{"formula": "monoclinic ZrO2", "sg": "P21/c", "case": "Zr vacancy defect (Vac_Zr), charge -1, spin 1/2, about C1 symmetry, nucleus: Zr with 7 O at 2.06 to 2.28 Å, 5.8 Å from the atom with the most spin", "xc": "HSE06 hybrid DFT", "remark": "the state is in doubt; the isotropic part is numerically unsure by about 3 MHz; the isotropic part lacks core polarization", "isotropic ⁹¹Zr hyperfine coupling a [MHz]": -0.66}